TiO2(101) (anatase, clean surface), ordered monolayer of the thiol C7H8S (R-SH → RS* + H*, R = benzyl, H* on a surface anion), 3.45 × 10¹⁴ molecules/cm², 2 per cell
functional: rev-vdW-DF2
remark: this kind of calculation missed its lab check; such tilts were far too large; protons moved, so the layer isn't quite the equation's product
mean tilt of the tails from the surface normal: 45.5 degrees

unmodified TiN (100) surface, ordered monolayer of the alcohol C18H38O (R-OH → RO* + ½ H2, R = octadecyl), 4.48 × 10¹⁴ molecules/cm², 2 per cell
functional: rev-vdW-DF2
remark: this kind of calculation missed its lab check; such tilts were far too large
mean tilt of the tails from the surface normal: 37 degrees

unmodified RuAl (110) surface, ordered monolayer of the sulfonic acid C6H6O3S (R-SO3H → RSO3* + ½ H2, R = phenyl), 3.99 × 10¹⁴ molecules/cm², 2 per cell
functional: rev-vdW-DF2
remark: this kind of calculation missed its lab check; r2SCAN+rVV10's magnetism here may be an artefact; such tilts were far too large
mean tilt of the tails from the surface normal: 6 degrees

unmodified AlN (10-10) surface, ordered monolayer of the carboxylic acid C13H23F3O2 (R-COOH → RCOO* + H*, R = 12,12,12-trifluorododecyl, H* on a surface anion), 4.32 × 10¹⁴ molecules/cm², 2 per cell
functional: rev-vdW-DF2
remark: this kind of calculation missed its lab check; such tilts were far too large
mean tilt of the tails from the surface normal: 39.5 degrees

bare NiAl(110), ordered monolayer of the carboxylic acid C5H10O2 (R-COOH → RCOO* + ½ H2, R = butyl), 3.46 molecules per nm², 2 per cell
functional: rev-vdW-DF2
remark: this kind of calculation missed its lab check; such tilts were far too large
mean tilt of the tails from the surface normal: 76 degrees

clean rutile GeO2(110), ordered monolayer of the phosphonic acid C6H7O3P (R-PO(OH)2 → RPO3H* + H*, R = phenyl, H* on a surface anion), 3.74 × 10¹⁴ molecules/cm², 2 per cell
functional: rev-vdW-DF2
remark: this kind of calculation missed its lab check; sensitive to the slab's thickness; such tilts were far too large; a proton has passed between the heads, so the equation gives their average form
mean tilt of the tails from the surface normal: 33.5 degrees